DFT results

* low-density amorphous InGaZnO4 (4.75 g/cm³), metal with a share of the trapped electrons at an O vacancy holding one H (charge -1; with two electrons trapped on metals): HSE06 ΔSCF on r2SCAN geometries (remark: not checked against measurements; a learned potential made the glass; without the cell's charged background, about 0.2 eV higher per unit of positive charge; some sites may ionize in a larger cell; some sites aren't minima in HSE06; some sites include a lasting rearrangement of the glass; most sites are probably less stable than at charge +1) average In 3d binding energy shift for 26 sites occupied by In, with respect to the In average in the defect-free film -0.67 eV, lower end of the range of In 3d binding-energy shifts ΔEb at 26 In sites (zero at the In mean of the film without defects) -1.47 eV, In 3d core-level binding energy shift relative to the In average in the defect-free film (maximum over 26 sites where the atom is In) 0.11 eV, mean shift in In 3d core-electron binding energy (ΔCEBE) across the 5 sites whose first coordination shell is 2 O, measured from the In average in the defect-free film -0.30 eV, mean shift in In 3d core-electron binding energy (ΔCEBE) across the 9 sites whose first coordination shell is 3 O, measured from the In average in the defect-free film -0.73 eV, mean shift in In 3d core-electron binding energy (ΔCEBE) across the 11 sites whose first coordination shell is 4 O, measured from the In average in the defect-free film -0.82 eV
* α-cristobalite SiO2(101) with 4.9 single silanols per nm², F atom (bonded to Ge; accepting an H bond from O; one of 3 alike) of intact adsorbed GeF4, coverage 0.61 per nm²: r2SCAN+rVV10 (remark: at best metastable, as a reacted form is lower) bond distance R(F–Ge) 1.72 Å, accepted H-bond length (H···acceptor, O donor) 2.11 Å, height along the surface normal, measured from the adsorbate-free slab's topmost heavy atom 1.0 Å
* monoclinic HfO2 [P2_1/c, #14], La_Hf, charge +2, spin 3/2, about C1 symmetry, nucleus: Hf with 7 O at 2.05 to 2.18 Å, 7.05 Å from the atom with the most spin: r2SCAN on HSE06 geometries (remark: a lower, rearranged state exists; the isotropic part lacks core polarization) isotropic component of the ¹⁷⁷Hf hyperfine tensor -7.95 MHz, axial part (A∥ − A_iso)/2 of the ¹⁷⁷Hf hyperfine tensor 0.20 MHz
* clean Ru(0001), (cyclopentadienyl)tris(dimethylamido)hafnium adsorbed on a full inhibitor layer of diethyl sulfide (bound by Et2S → C2H5S* + C2H5*; 2.5 per nm²), 1.57 nm² of surface per supercell: r2SCAN+rVV10 nearest-neighbor distance from the molecule's Hf to inhibitor H 3.16 Å, Hf height of the precursor above the pristine layer's top heavy atom 2.7 Å, net charge of the adsorbed molecule by Bader charge analysis 0.01 e